DFT results

Formula; Symmetry; System; Functional; Remark; Result; observed
Al2B3As3P2; Cm; -; PET-MAD-S 1.6+D3(BJ) (machine-learned potential); -; "Hill shear modulus 75.86 GPa; polycrystalline Young's modulus (Hill) 183.1 GPa; highest Γ-point phonon frequency of the simulation cell 700.5 cm^-1; ΔE_mix vs. Cm Al2B3P5 and Cm Al2B3As5 28.31 meV atom⁻¹; Poisson's ratio (Voigt–Reuss–Hill average) 0.207; Vickers hardness HV from an empirical formula 11.45 GPa"; -
AlIn5PAs5; Pm; -; HSEsol; doubtful: it includes the strain energy of another functional's geometry; ΔE_mix vs. Pm In6PAs5 and Pm Al6PAs5 11.03 meV atom⁻¹; -
In4Se3S; Cm; sheet, 2 layers; DFT (LDA); doubtful; VBM depth below vacuum 5.88 eV; -
ZrTiCS(11-20) surface; R3m; 5.0 Å slab; vdW-DF-cx; -; average DOS within approximately ±0.2 eV of the Fermi level 0.546 states/eV per atom; -
MgTe3(100) surface; P-421m; 3.9 Å slab; hybrid DFT (HSE06); -; conduction band minimum below the vacuum level 3.74 eV; -
W2MoS3Se3; Cm; 2D form, 1L; PBE+D3(BJ); -; energy of cleavage 0.54 J/m2; -
HfMoN2; P-6m2; (11-20) surface, 7.2 Å film; AM05; doubtful: it includes the strain energy of another functional's geometry; surface energy per unit area 1.40 J/m2; -
IrRhPt6; P-6m2; O_i^×, 24 atoms per supercell, pure elements as reference; DFT-PBEsol; -; formation energy E_f 1.86 eV; -
stranskiite (CuZn2As2O8); -; -; PBEsol+U; -; magnetic moment 0.08 μB/atom; -
FeNiB(010) surface; Ima2; 10.0 Å slab; DFT-PBEsol; -; "average DOS within approximately ±0.2 eV of the Fermi level 0.759 states/eV per atom; spin polarization near EF -48.77 %; max. atomic spin moment ms 2.484 Bohr magnetons"; -
CoAgCu(010) surface; P21/m; 4.0 Å slab; DFT-PBE; -; work function 4.31 eV; -
bcc Sr(001) surface; -; 7.0 Å slab; DFT-PBEsol; -; surface energy per unit area 0.40 J/m2; -
KSn2AsBr2(11-20) surface; P-6m2; 8.3 Å slab; SCAN; -; conduction band minimum below the vacuum level 3.50 eV; -
wurtzite AlAs(10-10) surface; P63mc; 10.5 Å slab; revPBE; -; VBM depth below vacuum 5.12 eV; AlAs (F-43m): ionisation energy = 6 eV
α-Ga2O3(0001) surface; -; 11.2 Å slab; DFT-PBEsol; -; surface energy per unit area 1.11 J/m2; -
La3Co4Sn13; Pm-3n; In_Sn (12-fold site), substitution level 1/26; DFT-PBEsol; doubtful; average DOS within approximately ±0.4 eV of the Fermi level 0.408 states/eV per atom; -
Ge5SiN8; I-4; neutral Cu interstitial, 28-atom cell; DFT-PBE; -; "calculated max. energy gap near EF 1.781 eV; calculated E_LUMO − E_HOMO 0.000 eV"; -
InGaS2; P63mc; sheet, 1 layer; PBE+D3(BJ); -; "mean nearest-neighbour (NN) spacing 2.443 angstrom; z_max − z_min of the atomic positions 4.949 angstrom; unit cell dimension a 3.719 angstrom"; -
NiRuAl2; P4/mmm; -; LDA (VWN); -; average DOS within approximately ±0.4 eV of the Fermi level 0.272 states/eV per atom; -
Ru2GeSi(100) surface; P21; 14.3 Å slab; DFT-PBEsol; -; surface energy per unit area 2.06 J/m2; -
Zr2TiGeO8; Pmmm; F_O (next to 2 Ge and 1 Zr), substitution level 1/24; DFT (LDA); doubtful: it includes the strain energy of another functional's geometry; energy of substitution -0.23 eV; -
MoSSe; Pm; -; DFT (LDA); -; harmonic mean of the directional hole effective masses 0.814 m_e; -
WMn2Sn; Fm-3m; Ti substituting for W, 25% Ti; DFT (LDA); -; "net spin magnetization integrated over the cell 0.888 Bohr magnetons; max. atomic spin moment ms 0.138 Bohr magnetons"; -
BaSi2; P6/mmm; -; DFT-PBE; -; average DOS within approximately ±0.2 eV of the Fermi level 0.549 states/eV per atom; -